1. a free-standing (110) film of 10 cation layers cut from rock salt (Fm-3m) MgO, bare: LDA on r²SCAN+rVV10 geometries (remark: not checked against measurements) specific surface energy (mean of both faces) 2.55 J m⁻², energy relative to the bulk rock salt (Fm-3m) phase 394.6 meV per cation, abs(E$_{vac}$(top face) − E$_{vac}$(bottom face)) 0.00 eV
2. indium gallium oxide (amorphous, 2 In per 1 Ga), Ga atom (bonded to 5 O; 3.44 Å from the defect) at interstitial H (charge +1; as a hydroxyl; nearest metals Ga at 2.5 Å, Ga at 2.6 Å, In at 2.7 Å, In at 2.8 Å and In at 2.9 Å): HSE06 on r²SCAN geometries (remark: such values missed their lab check; a learned potential made the glass) ⁷¹Ga quadrupolar coupling constant C_Q -20.2 MHz